DFT results

Calculations on HF/β-Si3N4(0001) with 6.0 F nm⁻² and 6.0 NH nm⁻² (molecular adsorbate, areal density 0.67 nm⁻²) with rev-vdW-DF2//r2SCAN+rVV10 (remark: not checked against measurements) yield an electronic adsorption energy ΔE_ads, exothermic negative of -0.31 eV.
With DFT (r2SCAN), we obtain for a zirconium-for-indium substitution (Zr_{In}) in bixbyite indium(III) oxide (+1 charge state, on the C2 indium site) an on-site force constant of Zr along the softest direction of 20.8 eV/Å², an intermediate principal on-site spring constant k_mid of zirconium of 22.5 eV/Å² and a largest eigenvalue of the on-site force-constant matrix of Zr of 22.7 eV/Å².
With B2GP-PLYP-D3(BJ)//ωB97X-D3(BJ), we obtain for the gas-phase dissociative electron attachment e⁻ + Se(iPr)Cl → SeCl⁻ + iPr (remark: not checked against measurements) a thermodynamic threshold energy at 0 K of 0.15 eV.
Calculations on an O atom (bonded to 1 In, 1 Ga and 1 Zn at 1.83 to 2.19 Å) in a-InGaZnO4 at a low density of 5.24 g/cm³ (pristine, quenched model 7) with DFT (r2SCAN) (remark: such values missed their lab check; a learned potential made the glass) yield an oxygen-17 quadrupolar coupling C_Q of 5.33 MHz and an asymmetry parameter η of the electric field gradient tensor of 0.10.
With G0W0 from r2SCAN + r2SCAN relaxation energies, we obtain for a cadmium-for-lanthanum substitution (Cd_{La}) in hexagonal lanthana (space group P-3m1) (remark: r2SCAN misplaces the host's 4f levels; the host's gap may be too narrow; the carriers probably lie mostly on the host's atoms; not converged with the cell's size; not checked against measurements) a (3-/1-) thermodynamic transition level above the valence band edge of 4.41 eV.
With RPBE//rev-vdW-DF2, we obtain for the reaction AlCpCl* → Al(Cp)* + Cl* on Al/Co-terminated CoAl(110) (remark: this method puts whole depositions too far uphill) an energy of reaction with all species adsorbed separately of -0.14 eV.
Calculations on a C atom (in a molecule with no bond to the surface; bonded to H, O and C) of intact adsorbed butanal on non-crystalline SiO2 carrying 4.1 OH per nm² of surface (0.69 nm⁻² coverage) with HSE06 ΔSCF on r2SCAN+rVV10 geometries (remark: not checked against measurements; one small patch, and a learned potential made the glass; the surface is metastable, as it has a lower form; at best metastable, as a reacted form is lower; less sure, as electrons probably drifted into a level that the hole pulls down) yield a core-level C 1s binding-energy shift (relative to C bonded to H, O and C in gaseous butanal) of 0.28 eV.
Calculations on C/RhSi(011) with Si termination (MnP-type, b < a < c setting) (in-plane cell area 1.58 nm²) with RPBE//rev-vdW-DF2 (remark: not checked against measurements) yield a mean reaction energy per adsorbate for forming the adlayer from CH4(g) and H2(g), at 0.6 nm⁻² of 3.13 eV and a mean reaction energy per adsorbate for forming the adlayer from CH4(g) and H2(g), at 2.5 nm⁻² of 3.07 eV.
Calculations on an O atom (bonded to 1 Ga and 2 Zn; 2.89 Å from the defect) at interstitial H (charge +1; as a hydroxyl; nearest metals Ga at 2.5 Å, Zn at 2.5 Å, Zn at 2.6 Å, Zn at 2.7 Å and In at 2.8 Å) in amorphous phase of In-Ga-Zn-O with 1:1:4 cation stoichiometry with DFT (r2SCAN) (remark: not checked against measurements; a learned potential made the glass; without the cell's charged background, about 0.2 eV higher per unit of positive charge; with the core hole its sign may differ) yield an initial-state oxygen 1s core-electron binding energy minus its mean value in the film without defects of -0.46 eV and an initial-state O 1s core-level shift (CLS) from the same atom's binding energy in the pristine structure of -0.12 eV.
Calculations on the reaction Ru(Cp)* + O* → Ru* + cyclo[CH(O)CHCHCHCH]* on Ru(10-11) with optB88-vdW//rev-vdW-DF2 (remark: the same calculation in rev-vdW-DF2 missed its lab check; the path may rise further; a lower path, on which other bonds change too, may exist; only an estimate, as no saddle converged) yield an E_act vs. separately adsorbed reactants of 2.60 eV.
Calculations on the embedded four-layer slab with cubic stacking on (0001) in boron nitride (space group P63mc) (both interfaces combined) with LDA on r2SCAN geometries yield a −eΔφ across the fault, going toward the cation face (φ = electrostatic potential) of -0.158 eV.
With r2SCAN+rVV10, we obtain for Si(100)-(2×1):H,OH (one OH and one H per dimer, every OH on the same side of the row) after substituting F for 0.8 OH per nm² (surface area of 1.18 nm² per cell) (remark: this method missed its lab check on level shifts) a valence band maximum of the slab's upper half relative to vacuum of -5.13 eV and a LUMO level of the upper half of the slab relative to vacuum of -3.79 eV.
Calculations on lone potassium adatom on suspended monolayer 1H-TaS2 with one oxygen dopant replacing an S atom of the upper face with RPBE on rev-vdW-DF2 geometries (remark: the same calculation in r2SCAN+rVV10 missed its lab check) yield a binding energy at the most stable site, relative to the free atom (positive = bound) of 3.23 eV, a transition-state energy for penetration relative to the free atom of 4.64 eV, an energy of the lowest-energy site referenced to the adatom on the pristine sheet of -0.24 eV and an energy change from an adatom on the pristine sheet to the transition state for crossing the sheet of 7.63 eV.
Calculations on Si–O bond cleavage in Si(OH)F2-OSiH3 (a cluster model of SiO2) by H2F3⁻ in aqueous solution (associative attack at 1 molar etchant, with 3 more water molecules included explicitly) with LC-ωPBE-D3(BJ)/SMD//B3LYP-D4 (remark: this method missed its lab check; the change with temperature is unreliable) yield a log10 of the Eyring rate constant per bond (s⁻¹) at 80 °C and 1 M etchant of 6.5.
Calculations on a substrate-free alpha-Ga2O3 film (R-3c corundum) with (0001) orientation and 6 layers of cations (HF adsorbed on both surfaces at 1 per 22 Å² each, indexed to lattice parameters 5.0, 5.0 and 13.4 Å) with one-shot HSE06 on r2SCAN+rVV10 orbitals and geometries (remark: not checked against measurements) yield a γ_surf (mean of both faces, relative to the crystal and free HF at 0 K) of 0.04 J/m^2, an energy relative to the bulk β (C2/m) phase and free HF at 0 K of 80.6 meV per cation, an energy of the crystal that it was cut from relative to the bulk β (C2/m) phase of 72.4 meV per cation and a [E(slab + n HF) − E(bare slab) − n E(HF)]/n of -1.385 eV.
With ωB97M-V/SMD//B3LYP-D4, we obtain for the second transition state in the aqueous cleavage of the Sn-O bond of Sn(CH3)(OH)2-OSn(OH)2CH3 (a cluster model of a tin-oxo resist) by H2SO4 (3 further explicit waters, etchant at 1 mol/L, its parts already together, a path on which the metal first binds the new group; at this point: Sn-O breaks) a Sn–O(leaving group) Wiberg bond index of 0.07, a q_IAO(central Sn) of 1.85 e and an IAO atomic charge on the departing O atom of -0.89 e.